Compound & Symmetry & System & Theory & Remark & Result & observed \\
\hline
rhombohedral ordered Ga₀.₈Al₀.₂P₀.₆As₀.₄ & R3m, No. 160 & +3% biaxial strain in the (10-10) plane & DFT (PBEsol) & - & lowest ω_opt(Γ) (< 0 if imaginary) 45.96 cm-1 & - \\
ScTiS & P4/nmm & - & r2SCAN meta-GGA & - & heat of formation -1.38 eV/atom & - \\
cubic carbon & Fd-3m, No. 227 & -2.4% uniaxial strain along [111] & r2SCAN+D4 & without LO-TO splitting & highest phonon wavenumber at q = 0 (without LO–TO splitting) 1403 cm-1 & unstrained C (diamond, Fd-3m): highest zone-centre phonon 1332.3 cm⁻¹ (triply degenerate, only first-order mode, Raman) \\
SrMg2Zr3N6 & C2/m & - & r2SCAN meta-GGA & - & average distance from Sr to its 6 nearest neighbors 2.492 Å; average distance from Mg to its 6 nearest neighbors 2.397 Å & - \\
monoclinic NaLiZrSe₃ (sodium lithium zirconium selenide) & C2/m, No. 12 & +0.8% biaxial strain in the (001) plane & HSE06 hybrid DFT & - & first-shell Se bond distance (max.) 2.972 Å; out-of-plane strain ε⊥ for the (001) orientation -0.475 % & - \\
trigonal intermetallic ZrSc₂Al₉ & P-3m1, No. 164 & - & PET-OMAD-S (machine-learned potential) & - & Hill shear modulus 61.31 GPa; Young's modulus (Voigt–Reuss–Hill average) 149.1 GPa; Γ-point frequency of the computational cell's topmost phonon branch 330.6 cm-1; mixing enthalpy with respect to Pm-3m ScAl₃ and Pm-3m ZrAl₃ -7.231 meV per atom; polycrystalline Poisson's ratio ν (Hill average) 0.216; longitudinal wave velocity of the polycrystalline aggregate 6.976 km s⁻¹ & - \\
trigonal Na₂InScS₄ (sodium indium scandium sulfide) & P-3m1, No. 164 & - & r2SCAN meta-GGA & without LO-TO splitting & highest phonon wavenumber at q = 0 (without LO–TO splitting) 367 cm-1 & - \\
V2GaC & R3m & - & r2SCAN meta-GGA & - & resistivity–mean free path product in the basal plane 9.216 10⁻¹⁶ Ω m²; ρλ along the c-axis 35.90 10⁻¹⁶ Ω m² & - \\